formula	symmetry	functional	result
Al6 Sc1 Ti1	P-6m2, hexagonal	r²SCAN	Ti quadrupolar coupling magnitude 5.96 MHz; Ti NQR frequency ν_NQR (highest line) 1.28 MHz
Au2 Ir1 Zn3 Zr3	P-62m, hexagonal	r²SCAN	Zn quadrupolar coupling magnitude 4.45 MHz; Zn NQR frequency ν_NQR (highest line) 1.21 MHz